- a-InGaO (In:Ga = 1:2), O atom (neighbours Ga at 1.87 Å (which has 5 O), Ga at 1.88 Å (5 O), In at 2.07 Å (6 O); 3.24 Å from the defect) at an O vacancy holding one H (charge +1; as H on metal; the missing O was bonded to 2 In and 1 Ga; nearest metals Ga at 1.9 Å, In at 2.7 Å, Ga at 3.0 Å, Ga at 3.2 Å and In at 3.2 Å): r²SCAN ΔSCF (remark: not checked against measurements; a learned potential made the glass; without the cell's charged background, about 0.2 eV higher per unit of positive charge) oxygen 1s core-level binding energy minus its mean value in the film without defects -0.99 eV
- HfZrO4 [Pc], La_Zr-W_Hf associate, polar orthorhombic phase, Hf and Zr in alternate (001) planes, charge +1, atom: O with 1 W at 1.84 Å, 1 Hf at 2.36 Å and 1 Zr at 2.39 Å, 1.8 Å from the defect: HSE06 ΔSCF on r²SCAN geometries (remark: such values missed their lab check) O 1s core-level shift relative to the same site in the perfect crystal 1.17 eV, O 1s core-level binding energy shift relative to the average over O sites in the perfect crystal 0.93 eV
- amorphous-phase Ga2O3, O atom (neighbours Ga at 1.83 Å (which has 5 O), Ga at 1.92 Å (5 O), Ga at 1.93 Å (5 O); 2.35 Å from the defect) at interstitial H (charge -1; as H on metal; nearest metals Ga at 1.6 Å, Ga at 2.0 Å, Ga at 2.7 Å, Ga at 2.9 Å and Ga at 2.9 Å): LAK ΔSCF on r²SCAN geometries (remark: not checked against measurements; a learned potential made the glass; usually not the lowest form at this charge; without the cell's charged background, about 0.2 eV higher per unit of positive charge) oxygen 1s core-level binding energy minus its mean value in the film without defects -0.73 eV
- metal-insulator-metal stack (amorphous HfO2, Ti3AlC(001) electrodes), O atom (bonded to 3 Hf at 2.03 to 2.29 Å; 3.3 Å from the defect's centre; 4.4 Å into the amorphous HfO2 from the electrode's outer plane) at interstitial O (1.8 Å into the amorphous HfO2 from the electrode's outer plane) in a stack: r²SCAN ΔSCF (remark: atoms' shifts narrowly missed their lab check; one small model of the interface; the stack's own moments are left out) O 1s core-level shift relative to the same atom in the defect-free structure 0.35 eV
- amorphous 3:1:2 indium-gallium-zinc oxide, O atom (of a hydroxyl; neighbours Zn at 1.89 Å (which has 4 O), Zn at 1.97 Å (5 O); H at 0.968 Å; 0.97 Å from the defect) at interstitial H (charge -1; as a hydroxyl; nearest metals Zn at 2.4 Å, Zn at 2.5 Å, Ga at 2.9 Å, Ga at 3.2 Å and In at 3.3 Å): HSE06 ΔSCF on r²SCAN geometries (remark: a learned potential made the glass; it may ionize in a larger cell; metals trap two of the electrons, and in HSE06 such forms are almost never as stable as charge +1; includes a lasting rearrangement of the glass; without the cell's charged background, about 0.2 eV higher per unit of positive charge) oxygen 1s core-level binding energy minus its mean value in the film without defects 1.16 eV
- amorphous In-Ga-Zn oxide (In:Ga:Zn = 2:1:3), O atom (neighbours Zn at 1.98 Å (which has 4 O), Ga at 2.05 Å (4 O), In at 2.12 Å (6 O), Zn at 2.13 Å (5 O); 2.41 Å from the defect) at interstitial H (charge -1; as H on metal; nearest metals Ga at 1.6 Å, In at 1.9 Å, Zn at 2.7 Å, Zn at 3.0 Å and Ga at 3.2 Å): r²SCAN ΔSCF (remark: not checked against measurements; a learned potential made the glass; usually not the lowest form at this charge; without the cell's charged background, about 0.2 eV higher per unit of positive charge) oxygen 1s core-level binding energy minus its mean value in the film without defects -0.78 eV
- amorphous 2:3:1 indium-gallium-zinc oxide, O atom (of a hydroxyl; neighbours In at 2.29 Å (which has 6 O), In at 2.38 Å (5 O), In at 2.41 Å (6 O); H at 0.983 Å; 0.98 Å from the defect) at interstitial H (charge -1; as a hydroxyl; nearest metals Ga at 2.3 Å, In at 2.8 Å, In at 2.8 Å, In at 2.9 Å and Ga at 2.9 Å): HSE06 ΔSCF on r²SCAN geometries (remark: a learned potential made the glass; metals trap two of the electrons, and in HSE06 such forms are almost never as stable as charge +1; includes a lasting rearrangement of the glass; without the cell's charged background, about 0.2 eV higher per unit of positive charge) oxygen 1s core-level binding energy minus its mean value in the film without defects 0.73 eV
- amorphous HfO2 film on amorphous InGa3Zn2O8, O atom (bonded to 2 Ga at 1.87 to 1.89 Å and 1 Ti at 2.12 Å; bonded to the added Ti; 4.1 Å into the amorphous InGa3Zn2O8 from the interface) at Ti on Ga's site with added H (charge +2; 2.7 Å into the amorphous InGa3Zn2O8 from the interface) in a stack: r²SCAN ΔSCF on HSE06 geometries (remark: atoms' shifts narrowly missed their lab check; one small model of the interface; includes a wider rearrangement of the stack) O 1s core-level shift relative to the same atom in the defect-free structure -0.83 eV
- clean (100) surface of germanium with p(2×2) ordering of buckled dimers, O atom (bonded to H and C; donating an H bond to O) of intact adsorbed hexafluoroacetylacetone (enol), at a coverage of 0.78/nm²: PBEsol ΔSCF on r²SCAN+rVV10 geometries (remark: not checked against measurements) ΔBE of O 1s with respect to O bonded to H and C in isolated gas-phase hexafluoroacetylacetone -3.14 eV
- a-GaZnO (Ga:Zn = 2:1), O atom (neighbours Ga at 1.81 Å (which has 4 O), Ga at 1.92 Å (4 O), Zn at 2.05 Å (3 O); 2.45 Å from the defect) at interstitial H (charge -1; as H on metal; nearest metals Zn at 1.6 Å, Ga at 1.9 Å, Ga at 2.9 Å, Ga at 2.9 Å and Ga at 3.0 Å): r²SCAN ΔSCF (remark: not checked against measurements; a learned potential made the glass; usually not the lowest form at this charge; without the cell's charged background, about 0.2 eV higher per unit of positive charge) oxygen 1s core-level binding energy minus its mean value in the film without defects -0.85 eV
- sandwich of non-crystalline Al2O3 between tungsten (110) slabs enriched in oxygen by 6.2 atoms per nm², O atom (bonded to 3 Al at 1.70 to 1.86 Å; 2.7 Å from the defect's centre; 3.3 Å into the amorphous Al2O3 from the electrode's outer plane) at interstitial O (1.4 Å outside the electrode's outer plane) in a stack: LAK ΔSCF on r²SCAN geometries (remark: atoms' shifts narrowly missed their lab check; one small model of the interface; the stack has a lower, rebuilt form) O 1s core-level shift relative to the same atom in the defect-free structure -0.34 eV
- hydroxylated (0001) surface of α-Al2O3 with a bridging OH density of 15.3 nm⁻², O atom (in C2CoO2; bonded to C; one of 2 alike) of the adsorbed product of the step O-H* + CoCp(CO)2 → O-Co(CO)2* + CpH, at a coverage of 0.73/nm²: r²SCAN ΔSCF on r²SCAN+rVV10 geometries (remark: not checked against measurements; the product may have lower forms; less sure, as electrons probably drifted into a level that the hole pulls down) core-level O 1s binding-energy shift (relative to O bonded to C in gaseous CoCp(CO)2) -1.26 eV, final-state (screening) part of the O 1s shift (relative to O bonded to C in gaseous CoCp(CO)2) -0.74 eV
- hydroxylated wurtzite ZnO(0001), with 5.6 bridging OH per nm², O atom (in C2H5O; bonded to C, and to 3 Zn of the surface) of the adsorbed product of the step OH* + EtOH → OEt* + H2O, coverage 0.92 per nm²: PBEsol ΔSCF on r²SCAN+rVV10 geometries (remark: not checked against measurements; the slab has an unscreened polarization field; the product may have lower forms) ΔEB O 1s relative to gas-phase EtOH O bonded to H and C -4.43 eV
- (001)Ge/GeO2 structure (model no. 2), O atom (bonded to 2 Ge at 1.75 Å with an angle of 123°; 3.7 Å from the defect's centre; 1.8 Å into the amorphous GeO2 from the interface) at a Ge dangling bond (backed by three Ge) (charge 0; spin moment 1 μB; at the interface) in a stack: PBEsol ΔSCF on HSE06 geometries (remark: atoms' shifts narrowly missed their lab check; one small model of the interface; the mean of any spin-split line) O 1s core-level shift relative to the same atom in the defect-free structure -0.15 eV
- SiO2/4H-SiC (polar faces), O atom (bonded to 2 Si at 1.59 to 1.60 Å with an angle of 133°; 3.0 Å from the defect's centre; 1.8 Å into the amorphous SiO2 from the interface at the C face (000-1) of 4H-SiC) at a C dangling bond (backed by three Si) with added F (charge 0; 0.2 Å into the 4H-SiC from the interface at the C face (000-1) of 4H-SiC) in a stack: r²SCAN ΔSCF on HSE06 geometries (remark: atoms' shifts narrowly missed their lab check; one small model of the interface) O 1s chemical shift from the average binding energy in the bulk-like region of the amorphous SiO2 in the absence of the defect -0.71 eV
- amorphous ZrO2 on amorphous Al2O3, O atom (bonded to 4 Zr at 2.08 to 2.40 Å; 2.6 Å from the defect's centre; 6.0 Å into the amorphous ZrO2 from the interface) at an O vacancy (charge +2; 5.7 Å into the amorphous ZrO2 from the interface) in a stack: HSE06 ΔSCF (remark: atoms' shifts narrowly missed their lab check; one small model of the interface; includes a wider rearrangement of the stack) O 1s chemical shift from the average binding energy in the bulk-like region of the amorphous ZrO2 in the absence of the defect 0.32 eV